Formula	Space group	System	Method	Remark	Result
CoICl	Pna21	-	r2SCAN+U	-	calculated least direct gap 2.49 eV
LiZnBO3	P-6	-	r2SCAN	-	calculated band gap 3.73 eV
Ba2FeSbO6	Fm-3m	-	r2SCAN+U	-	volume 13.3 Å³ per atom
Hf2Co3NiSi4	P-4m2	-	r2SCAN	-	formation energy -0.71 eV per atom
CsCd2Cl5	P-3m1	-	HSEsol	-	calculated band gap 4.18 eV
Hf2Os3Sb2	R3m	-	PBE	-	density 14.79 g/cm³; energy above competing phases 121 meV/atom; cohesive energy 6.46 eV/atom; states at Fermi level 0.01 per eV per atom
TiCuAl	Amm2	NM calculation	r2SCAN	-	bulk modulus 137 GPa
lithium molybdenum selenide	P-3	-	r2SCANh	-	net magnetic moment 0.00 μB per atom
CaPbTi2O6	P4mm	-	r2SCAN	-	shear modulus 46 GPa; Young's modulus 117 GPa
Cs2PbSn	Cc	-	r2SCAN+rVV10	-	net magnetic moment 0.00 μB per atom
Li2OsF5	I422	-	r2SCAN	-	formation energy -2.37 eV per atom
NaAuHfF6	P-6	-	r2SCAN	-	formation energy -2.99 eV per atom
scheelite-type terbium(III) arsenate	-	-	PBE	4f levels left out	calculated least direct gap 3.77 eV
NiCrAc2O6	I4/mmm	-	r2SCAN+U	-	calculated least direct gap 0.65 eV
RuIr2Zn	P-6m2	-	PBE	-	shear modulus 126 GPa; Young's modulus 325 GPa
La2Cu6Zn11	R-3m	-	r2SCAN	-	density 7.81 g/cm³; cohesive energy 2.72 eV/atom; states at Fermi level 0.36 per eV per atom
NaInSn2Sb4	I-42m	-	r2SCAN	-	formation energy -0.07 eV per atom
Li5Fe3Si2O10	P1	-	r2SCAN+U	-	density 4.02 g/cm³; energy above competing phases 117 meV/atom
Zn2In2S5	R3m	-	r2SCAN+rVV10	-	density 4.41 g/cm³; energy above competing phases 86 meV/atom; cohesive energy 3.45 eV/atom
InAlF6	R-3	-	PBE	-	density 3.87 g/cm³; cohesive energy 4.59 eV/atom
Zr3PdPt2Sn3	P3m1	-	PBE	-	net magnetic moment 0.00 μB per atom
N2S4O4	P1	-	PBE+D3	-	net magnetic moment 0.00 μB per atom
Sr2LaTaO6	P2_1/c	-	r2SCAN+rVV10	-	net magnetic moment 0.00 μB per atom
Cs2RuAsH6	P-3m1	-	r2SCAN	-	net magnetic moment 0.00 μB per atom